When the gas-phase reaction RuCp2 + Si(OH)(OSiH3)3 → RuCp(OH) + Si(OSiH3)3(cyclo[CHCHCHCHCH]) (second reactant: a molecular model of a lone silanol; surface modeled: silica) is calculated with transition-state theory with Eckart tunneling on ωB97M-V//ωB97X-D3(BJ) (remark: not checked against measurements; another of the model's groups binds in the highest saddle, which may lie too low), the log10(k_∞/k_coll) at 100 °C is -48.0, the log10(k_∞/k_coll) at 200 °C is -37.8, the log10(k_∞/k_coll) at 300 °C is -32.2 and the log10(k_∞/k_coll) at 400 °C is -28.4.
When the gas-phase reaction Hf(CH3O)(MeCp)2(CH3) + cyclo[OSiH2OSiH2OSiH2] → Hf(OSiH2OSiH2OSiH2CH3)(CH3O)(MeCp)2 (second reactant: a molecular model of a siloxane ring of three Si; surface modeled: silica) is calculated with transition-state theory with Eckart tunneling on ωB97M-V//ωB97X-D3(BJ) (remark: not checked against measurements; part of the path wasn't followed, so the barrier may be higher), the log10(k_∞/k_coll) at 100 °C is -19.4, the log10(k_∞/k_coll) at 200 °C is -16.9, the log10(k_∞/k_coll) at 300 °C is -15.2 and the log10(k_∞/k_coll) at 400 °C is -14.0.
When the gas-phase ligand-exchange reaction Al(C2H5)2Cl + Zn(C2H5)2 → Al(C2H5)3 + Zn(C2H5)Cl is calculated with transition-state theory with Eckart tunneling on ωB97M-V//ωB97X-D3(BJ) (remark: not checked against measurements; overstated, as the saddle lies below the reactants), the log10(k_∞/k_coll) at 100 °C is -4.8, the log10(k_∞/k_coll) at 200 °C is -5.1, the log10(k_∞/k_coll) at 300 °C is -5.3 and the log10(k_∞/k_coll) at 400 °C is -5.5.
We ran transition-state theory with Eckart tunneling on ωB97M-V//ωB97X-D3(BJ) on the gas-phase protolysis SiCl(CH3)(OH)2 + H2O → SiCl(OH)3 + CH4 (remark: this method missed its lab check on rates; a lower saddle may exist) and found that its log10(k_∞/k_coll) at 100 °C is -27.6, its log10(k_∞/k_coll) at 200 °C is -23.1, its log10(k_∞/k_coll) at 300 °C is -20.1 and its log10(k_∞/k_coll) at 400 °C is -18.0.
We ran transition-state theory with Eckart tunneling on ωB97M-V//ωB97X-D3(BJ) on the gas-phase protolysis In(CH3)3 + H2O2 → In(CH3)2(OOH) + CH4 (remark: this method missed its lab check on rates) and found that its log10(k_∞/k_coll) at 100 °C is -8.8, its log10(k_∞/k_coll) at 200 °C is -8.0, its log10(k_∞/k_coll) at 300 °C is -7.5 and its log10(k_∞/k_coll) at 400 °C is -7.0.
When the gas-phase protolysis SiH2I2 + PH3 → PH2SiH2I + HI is calculated with transition-state theory with Eckart tunneling on ωB97M-V//ωB97X-D3(BJ) (remark: this method missed its lab check on rates), the log10(k_∞/k_coll) at 100 °C is -20.4, the log10(k_∞/k_coll) at 200 °C is -17.0, the log10(k_∞/k_coll) at 300 °C is -14.7 and the log10(k_∞/k_coll) at 400 °C is -13.0.
We ran transition-state theory with Eckart tunneling on ωB97M-V//ωB97X-D3(BJ) on the gas-phase reaction CoCp(CO)2 + SiF(OSiH3)3 → CoF(CO)2 + Si(OSiH3)3(cyclo[CHCHCHCHCH]) (second reactant: a molecular model of a fluoride; surface modeled: silica) (remark: not checked against measurements; another of the model's groups binds in the highest saddle, which may lie too low; needs a change of spin, so may be far slower; another path, which needs no crossing of spins, may set the rate) and found that its log10 of the per-collision reaction probability at 100 °C for the triplet pathway in the high-pressure limit is -27.3, its log10 of the per-collision reaction probability at 200 °C for the triplet pathway in the high-pressure limit is -22.3, its log10 of the per-collision reaction probability at 300 °C for the triplet pathway in the high-pressure limit is -19.5 and its log10 of the per-collision reaction probability at 400 °C for the triplet pathway in the high-pressure limit is -17.6.
When the gas-phase abstraction Ni(Me-amd)2 + H → Ni(CH3NC(CH2)NCH3)(Me-amd) + H2 (Me-amd: N,N'-dimethylacetamidinate) is calculated with transition-state theory with Eckart tunneling on ωB97M-V//ωB97X-D3(BJ) (remark: not checked against measurements), the log10(k_∞/k_coll) at 100 °C is -6.4, the log10(k_∞/k_coll) at 200 °C is -5.6, the log10(k_∞/k_coll) at 300 °C is -5.0 and the log10(k_∞/k_coll) at 400 °C is -4.6.
When the gas-phase abstraction Hf(N(CH3)2)3Cp + CH3 → Hf(CH3NCH2)(N(CH3)2)2Cp + CH4 is calculated with transition-state theory with Eckart tunneling on ωB97M-V//ωB97X-D3(BJ) (remark: not checked against measurements), the log10(k_∞/k_coll) at 100 °C is -8.5, the log10(k_∞/k_coll) at 200 °C is -7.7, the log10(k_∞/k_coll) at 300 °C is -7.2 and the log10(k_∞/k_coll) at 400 °C is -6.7.
When the gas-phase ligand exchange W((CH3)3CN)2(N(CH3)2)2 + SiH2Cl2 → W((CH3)3CN)2(N(CH3)2)Cl + SiH2ClN(CH3)2 is calculated with transition-state theory with Eckart tunneling on ωB97M-V//ωB97X-D3(BJ) (remark: not checked against measurements; overstated, as the saddle lies below the reactants), the log10(k_∞/k_coll) at 100 °C is -8.9, the log10(k_∞/k_coll) at 200 °C is -8.7, the log10(k_∞/k_coll) at 300 °C is -8.5 and the log10(k_∞/k_coll) at 400 °C is -8.4.
When the gas-phase abstraction MoH2(EtCp)2 + NH2 → MoH(EtCp)2 + NH3 is calculated with transition-state theory with Eckart tunneling on ωB97M-V//ωB97X-D3(BJ) (remark: not checked against measurements; overstated, as the saddle lies below the reactants), the log10(k_∞/k_coll) at 100 °C is -2.9, the log10(k_∞/k_coll) at 200 °C is -3.2, the log10(k_∞/k_coll) at 300 °C is -3.3 and the log10(k_∞/k_coll) at 400 °C is -3.4.